Simulation summary

r²SCAN gives ScPt6Ag (P4/mmm) a density of states within about 0.2 eV of the Fermi energy of 0.905 states/eV per atom, a Hill shear modulus of 79.09 GPa, an E_Hill of 211.6 GPa, an elastic constant C11 of 294.3 GPa, an elastic constant C12 of 181.3 GPa and an elastic constant C13 of 176.5 GPa. rVV10 gives C7H7NO2Se4 (P2_1/c) (remark: without LO-TO splitting) a highest phonon wavenumber at q = 0 (without LO–TO splitting) of 3232 cm^-1.